{"formula": "amorphous oxide of In and Zn in the atomic ratio 1:1", "case": "O atom (bonded to 2 In and 2 Zn at 1.92 to 2.17 Å), sample 6, generated by quenching, no defect introduced", "xc": "HSE06 on r²SCAN geometries", "remark": "such values missed their lab check; a learned potential made the glass", "¹⁷O quadrupolar coupling constant C_Q [MHz]": 2.19}
{"formula": "amorphous indium gallium zinc oxide with an atomic ratio of In:Ga:Zn = 1:4:1", "case": "O atom (bonded to 2 Ga and 1 Zn; 3.97 Å from the defect) at interstitial H (charge -1; as a hydroxyl; nearest metals Zn at 2.7 Å, In at 2.7 Å, In at 3.1 Å, Zn at 3.2 Å and Ga at 3.3 Å)", "xc": "r²SCAN", "remark": "such values missed their lab check; a learned potential made the glass; metals trap two of the electrons, and in HSE06 such forms are almost never as stable as charge +1", "¹⁷O quadrupolar coupling constant C_Q [MHz]": 5.38, "EFG asymmetry parameter η": 0.66}
{"formula": "amorphous indium gallium zinc oxide with an atomic ratio of In:Ga:Zn = 2:1:3", "case": "O atom (bonded to 1 In and 2 Zn; 2.98 Å from the defect) at an O vacancy holding one H (charge -1; as H on metal; the missing O was bonded to 1 In and 3 Zn; nearest metals Zn at 2.0 Å, Zn at 2.2 Å, In at 2.2 Å, Zn at 2.4 Å and Zn at 3.2 Å)", "xc": "HSE06 on r²SCAN geometries", "remark": "such values missed their lab check; a learned potential made the glass; it may ionize in a larger cell; metals trap two of the electrons, and in HSE06 such forms are almost never as stable as charge +1; the sign means little, as η is near 1", "¹⁷O quadrupolar coupling constant C_Q [MHz]": -3.74}
{"formula": "amorphous In-Ga-Zn oxide (In:Ga:Zn = 3:1:1)", "case": "O atom (bonded to 2 In and 1 Ga at 1.87 to 2.16 Å) (the higher in coupling of 2 such), defect-free, quenched sample 6", "xc": "HSE06 on r²SCAN geometries", "remark": "such values missed their lab check; a learned potential made the glass", "¹⁷O quadrupolar coupling constant C_Q [MHz]": 5.49}
{"formula": "amorphous oxide of In and Ga in the atomic ratio 1:2", "case": "O atom (bonded to 3 Ga at 1.88 to 1.93 Å), sample 6, generated by quenching, no defect introduced", "xc": "HSE06 on r²SCAN geometries", "remark": "such values missed their lab check; a learned potential made the glass", "¹⁷O quadrupolar coupling constant C_Q [MHz]": 6.36}
{"formula": "amorphous oxide of In and Ga in the atomic ratio 3:1", "case": "O atom (bonded to 3 In and 1 Ga at 1.98 to 2.22 Å), sample 8, generated by quenching, no defect introduced", "xc": "HSE06 on r²SCAN geometries", "remark": "such values missed their lab check; a learned potential made the glass", "¹⁷O quadrupolar coupling constant C_Q [MHz]": 2.86}
{"formula": "amorphous oxide of Ga and Zn in the atomic ratio 1:1", "case": "O atom (bonded to 2 Ga and 1 Zn; 3.98 Å from the defect) at an O vacancy (charge +2; the missing O was bonded to 1 Ga and 3 Zn; nearest metals Ga at 2.1 Å, Zn at 2.2 Å, Zn at 2.3 Å, Zn at 2.4 Å and Zn at 3.7 Å)", "xc": "HSE06 on r²SCAN geometries", "remark": "such values missed their lab check; a learned potential made the glass", "¹⁷O quadrupolar coupling constant C_Q [MHz]": 5.53}
{"formula": "amorphous oxide of In and Zn in the atomic ratio 1:2", "case": "O atom (bonded to 4 Zn; 3.96 Å from the defect) at an O vacancy (charge +2; the missing O was bonded to 3 Zn; nearest metals Zn at 2.1 Å, Zn at 2.2 Å, Zn at 2.8 Å, Zn at 2.8 Å and Zn at 3.2 Å)", "xc": "HSE06 on r²SCAN geometries", "remark": "such values missed their lab check; a learned potential made the glass", "¹⁷O quadrupolar coupling constant C_Q [MHz]": 1.67}
{"formula": "amorphous In2O3", "case": "O atom (bonded to 4 In at 2.18 to 2.28 Å) (the higher in coupling of 2 such), defect-free, quenched sample 5", "xc": "r²SCAN", "remark": "such values missed their lab check; a learned potential made the glass; the sign means little, as η is near 1", "¹⁷O quadrupolar coupling constant C_Q [MHz]": 2.45, "EFG asymmetry parameter η": 0.99}
{"formula": "amorphous In-Ga-Zn oxide (In:Ga:Zn = 5:1:6)", "case": "O atom (bonded to 2 In and 2 Zn; 3.71 Å from the defect) at an O vacancy (charge 0; the missing O was bonded to 2 In and 1 Ga; nearest metals In at 1.6 Å, Ga at 1.7 Å, In at 2.4 Å, Zn at 3.3 Å and In at 3.6 Å)", "xc": "r²SCAN", "remark": "such values missed their lab check; a learned potential made the glass; it may ionize in a larger cell", "¹⁷O quadrupolar coupling constant C_Q [MHz]": 4.53, "EFG asymmetry parameter η": 0.34}
{"formula": "InGaZnO4 with an amorphous structure", "case": "O atom (bonded to 1 In and 2 Ga; 3.49 Å from the defect) at interstitial H (charge +1; as a hydroxyl; nearest metals Ga at 2.5 Å, Ga at 2.5 Å, In at 2.8 Å, In at 2.8 Å and Ga at 3.2 Å)", "xc": "LAK on r²SCAN geometries", "remark": "such values missed their lab check; a learned potential made the glass; includes a lasting rearrangement of the glass", "¹⁷O quadrupolar coupling constant C_Q [MHz]": 3.25}
{"formula": "amorphous In-Ga-Zn oxide (In:Ga:Zn = 2:1:1)", "case": "O atom (bonded to 1 In and 3 Zn; 3.26 Å from the defect) at interstitial H (charge -1; as a hydroxyl; nearest metals Ga at 2.2 Å, Zn at 2.3 Å, In at 2.4 Å, In at 3.0 Å and In at 3.0 Å)", "xc": "HSE06 on r²SCAN geometries", "remark": "such values missed their lab check; a learned potential made the glass; it may ionize in a larger cell; metals trap two of the electrons, and in HSE06 such forms are almost never as stable as charge +1", "¹⁷O quadrupolar coupling constant C_Q [MHz]": 1.70}
{"formula": "amorphous In-Ga oxide (In:Ga = 1:5)", "case": "O atom (bonded to 1 In and 2 Ga; 2.38 Å from the defect) at an O vacancy with one H 2.9 Å away (charge -1; as H on metal; the missing O was bonded to 4 Ga; the metals nearest to the vacant site are Ga at 1.4 Å, Ga at 1.5 Å, Ga at 2.4 Å, Ga at 3.5 Å and Ga at 3.8 Å)", "xc": "LAK on r²SCAN geometries", "remark": "such values missed their lab check; a learned potential made the glass; metals trap two of the electrons, and in HSE06 such forms are almost never as stable as charge +1", "¹⁷O quadrupolar coupling constant C_Q [MHz]": 4.46}
{"formula": "amorphous indium gallium zinc oxide with an atomic ratio of In:Ga:Zn = 1:1:2", "case": "O atom (bonded to 3 In and 1 Zn at 1.95 to 2.23 Å), sample 8, generated by quenching, no defect introduced", "xc": "HSE06 on r²SCAN geometries", "remark": "such values missed their lab check; a learned potential made the glass", "¹⁷O quadrupolar coupling constant C_Q [MHz]": -1.91}
{"formula": "amorphous In-Ga-Zn oxide (In:Ga:Zn = 4:1:1)", "case": "O atom (bonded to 4 In; 3.61 Å from the defect) at an O vacancy holding one H (charge +1; as H on metal; the missing O was bonded to 3 In; nearest metals In at 2.1 Å, In at 2.3 Å, In at 2.5 Å, In at 3.1 Å and In at 3.2 Å)", "xc": "r²SCAN", "remark": "such values missed their lab check; a learned potential made the glass", "¹⁷O quadrupolar coupling constant C_Q [MHz]": -2.36, "EFG asymmetry parameter η": 0.77}
{"formula": "Ga2O3 with an amorphous structure", "case": "O atom (bonded to 3 Ga; 3.58 Å from the defect) at an O vacancy (charge +2; the missing O was bonded to 3 Ga; nearest metals Ga at 2.2 Å, Ga at 2.5 Å, Ga at 2.5 Å, Ga at 3.0 Å and Ga at 3.6 Å)", "xc": "LAK on r²SCAN geometries", "remark": "such values missed their lab check; a learned potential made the glass", "¹⁷O quadrupolar coupling constant C_Q [MHz]": 4.14}
{"formula": "amorphous oxide of In and Ga in the atomic ratio 2:1", "case": "O atom (bonded to 4 In; 3.03 Å from the defect) at an O vacancy with one H 4.3 Å away (charge -1; as H on metal; the missing O was bonded to 2 In and 1 Ga; the metals nearest to the vacant site are In at 1.8 Å, In at 2.0 Å, In at 2.2 Å, In at 2.3 Å and In at 3.8 Å)", "xc": "r²SCAN", "remark": "such values missed their lab check; a learned potential made the glass; it may ionize in a larger cell; metals trap two of the electrons, and in HSE06 such forms are almost never as stable as charge +1", "¹⁷O quadrupolar coupling constant C_Q [MHz]": 1.78, "EFG asymmetry parameter η": 0.75}
{"formula": "amorphous oxide of In and Zn in the atomic ratio 2:1", "case": "O atom (bonded to 3 In at 2.04 to 2.11 Å), sample 8, generated by quenching, no defect introduced", "xc": "HSE06 on r²SCAN geometries", "remark": "such values missed their lab check; a learned potential made the glass", "¹⁷O quadrupolar coupling constant C_Q [MHz]": 4.82}
{"formula": "amorphous oxide of In and Zn in the atomic ratio 1:5", "case": "O atom (bonded to 2 In and 2 Zn at 1.95 to 2.21 Å), sample 6, generated by quenching, no defect introduced", "xc": "HSE06 on r²SCAN geometries", "remark": "such values missed their lab check; a learned potential made the glass; the sign means little, as η is near 1", "¹⁷O quadrupolar coupling constant C_Q [MHz]": -2.32}
{"formula": "amorphous indium gallium zinc oxide with an atomic ratio of In:Ga:Zn = 1:3:6", "case": "O atom (bonded to 1 In and 2 Ga at 1.84 to 2.14 Å), sample 6, generated by quenching, no defect introduced", "xc": "HSE06 on r²SCAN geometries", "remark": "such values missed their lab check; a learned potential made the glass", "¹⁷O quadrupolar coupling constant C_Q [MHz]": 5.43}
{"formula": "amorphous oxide of Ga and Zn in the atomic ratio 2:1", "case": "O atom (bonded to 3 Ga; 2.88 Å from the defect) at interstitial H (charge -1; as H on metal; nearest metals Ga at 1.6 Å, Ga at 3.3 Å, Ga at 3.4 Å, Ga at 3.5 Å and Ga at 3.5 Å)", "xc": "r²SCAN", "remark": "such values missed their lab check; a learned potential made the glass; usually not the lowest form at this charge", "¹⁷O quadrupolar coupling constant C_Q [MHz]": 5.39, "EFG asymmetry parameter η": 0.31}
{"formula": "amorphous oxide of Ga and Zn in the atomic ratio 5:1", "case": "O atom (bonded to 3 Ga; 3.38 Å from the defect) at an O vacancy holding two H (charge +2; as one H on metal and a hydroxyl; the missing O was bonded to 3 Ga; nearest metals Ga at 1.9 Å, Ga at 2.0 Å, Ga at 2.1 Å, Zn at 3.0 Å and Ga at 3.1 Å)", "xc": "r²SCAN", "remark": "such values missed their lab check; a learned potential made the glass", "¹⁷O quadrupolar coupling constant C_Q [MHz]": 5.66, "EFG asymmetry parameter η": 0.66}
{"formula": "amorphous In-Ga-Zn oxide (In:Ga:Zn = 3:2:1)", "case": "O atom (bonded to 4 In at 2.15 to 2.30 Å), defect-free, quenched sample 7", "xc": "r²SCAN", "remark": "such values missed their lab check; a learned potential made the glass", "¹⁷O quadrupolar coupling constant C_Q [MHz]": -2.41, "EFG asymmetry parameter η": 0.54}
{"formula": "amorphous indium gallium zinc oxide with an atomic ratio of In:Ga:Zn = 1:1:4", "case": "O atom (bonded to 1 Ga and 3 Zn; 2.92 Å from the defect) at interstitial H (charge -1; as H on metal; nearest metals Zn at 1.6 Å, Ga at 2.2 Å, Ga at 2.6 Å, Ga at 3.0 Å and Zn at 3.1 Å)", "xc": "HSE06 on r²SCAN geometries", "remark": "such values missed their lab check; a learned potential made the glass; usually not the lowest form at this charge; includes a lasting rearrangement of the glass", "¹⁷O quadrupolar coupling constant C_Q [MHz]": 2.37}